First-principles data

LAK on r2SCAN geometries gives an O atom (bonded to 2 In and 2 Zn; 2.89 Å from the defect) at an O vacancy holding one H (charge +1; as H on metal; the missing O was bonded to 3 In; nearest metals In at 2.0 Å, In at 2.3 Å, In at 2.3 Å, Zn at 3.0 Å and In at 3.4 Å) in indium zinc oxide (amorphous, 5 In per 1 Zn) (remark: such values missed their lab check; a learned potential made the glass) a ¹⁷O quadrupole coupling C_Q (eQV_zz/h) of -1.91 MHz. HSE06 predicts that interstitial hydrogen near the interfaces of a ZrO2/SiO2 bilayer dielectric on Si(001) (2.1 Angstrom into the amorphous SiO2 layer from interface 2, the first SiO2–ZrO2 interface, bonded to 1 O at charge +1, to 1 Zr at charge -1) (remark: one site in one model; one charge is only metastable; this method missed its lab check) has an ε(0/-1) − E_VBM, Si of -1.61 eV, a thermodynamic transition level (0/-1), energy below the conduction band minimum of Si of 2.73 eV, a thermodynamic transition level ε(0/-1) relative to the valence band maximum of amorphous SiO2 of 2.03 eV, a (0/-1) charge transition level below the CBM of amorphous SiO2 of 5.44 eV, a thermodynamic transition level ε(0/-1) relative to the valence band maximum of amorphous ZrO2 of 1.49 eV and a (0/-1) charge transition level below the CBM of amorphous ZrO2 of 3.58 eV. harmonic transition-state theory on r2SCAN+rVV10//rev-vdW-DF2 predicts that the reaction CH3C(O)CHC(CH2)O* → CH3CCHC(CH2)O* + O* on Al/Cu-terminated θ-CuAl2(101) (remark: the same calculation in rev-vdW-DF2 missed its lab check on barriers) has a log10(kf/s⁻¹) at 200 °C of 8.0, a log10(kf/s⁻¹) at 300 °C of 8.8, a log10(kf/s⁻¹) at 400 °C of 9.4 and a 300 °C reverse rate constant per site at unit coverages, log10(k/s⁻¹) of 0.1. harmonic transition-state theory on r2SCAN+rVV10//rev-vdW-DF2 gives the reaction SiH2Cl2* → SiHCl2* + H* on Ni/Si-terminated NiSi(111) precovered with 8.6 CO per nm² (1.16 nm² cell) (remark: the same calculation in rev-vdW-DF2 missed its lab check on clean surfaces' barriers; the surface itself rearranges; the barrier may be too high, as the path starts above the reactants' lowest state) a log10(kf/s⁻¹) at 200 °C of -3.3, a log10(kf/s⁻¹) at 300 °C of -0.7 and a log10(kf/s⁻¹) at 400 °C of 1.2. ωB97M-V/SMD//B3LYP-D4 gives the first transition state in the aqueous cleavage of the Si-O bond of Si(OH)3-OH by water (helped by acetic acid) (3 further explicit waters, etchant at 1 mol/L, associative path; at this point: Si-O forms and 2 H transfers) a Wiberg bond index of the Si–O bond to the leaving group of 0.53, a net atomic charge of the silicon centre from intrinsic atomic orbitals of 1.90 e, an IAO charge on the leaving O of -0.73 e and a Wiberg bond index of the forming Si–O bond of 0.46. HSE06 predicts that Zr on La's site in hexagonal La2O3 (P-3m1) (charge 0, spin 1/2, about Cs symmetry, nucleus: La with 7 O at 2.37 to 2.95 Å, 3.57 Å from the atom with the most spin, mean of 2 alike) (remark: hardly checked against measurements for such a metal; this charge is never the stable one; the isotropic part lacks core polarization) has a principal ¹³⁹La hyperfine coupling of smallest magnitude of -0.21 MHz, a ¹³⁹La A-tensor principal component (intermediate in magnitude) of -13.0 MHz and a principal ¹³⁹La hyperfine coupling of largest magnitude of -15.2 MHz. harmonic transition-state theory on rev-vdW-DF2 predicts that the reaction Ni(CH3N(CH3)CH2C(CH3)O)(dmap)* → Ni(dmap)* + CH3N(CH3)CH2C(CH3)O* on Al-terminated Ni2Al3(10-11) (dmap: 1-dimethylamino-2-propoxide) (remark: this method missed its lab check on barriers) has a 300 °C reverse rate constant per site at unit coverages, log10(k/s⁻¹) of -3.8. PBEsol on rescaled r2SCAN geometries predicts that the Mn-H pair (Mn on Ir's site and interstitial H) in iridium (Fm-3m) (108-site supercell, pair separation 4.30 Å, 1 common host neighbor, H coordinated by 6 Ir) (remark: not checked against measurements) has a binding energy (positive for attraction) of 0.020 eV.